Computed values

1. Ru4GeSi3 (Pm): DFT-PBEsol heat of formation -0.50 eV/atom